DFT results

## Si5Ge3Sn2 [R3m]
DFT (PBE) results
electronic density of states near the Fermi level (within about 0.2 eV): 0.074 states/eV per atom

## Bi, ultrathin sheet
DFT (PBEsol) results
remark: without LO-TO splitting
highest phonon wavenumber at q = 0 (without LO–TO splitting): 146 cm⁻¹